First-principles data

formula & space group & system & method & average outward displacement of the defect's nearest neighbors [angstrom] & maximum displacement of a host atom from its unrelaxed position [angstrom] \\
\hline
MgHfPt14 & P4/mmm & neutral antisite Hf on the Pt sublattice (site 1 of 5), 32 atoms per supercell & r2SCAN & -0.008 & 0.015 \\